With PET-OMat-S (machine-learned potential), we obtain for ordered Sn₀.₅Ge₀.₂₅Si₀.₂₅ in Cm (uniaxial [100] strain of -0.8%) an average volume per atom of 28.7 Å³ per atom.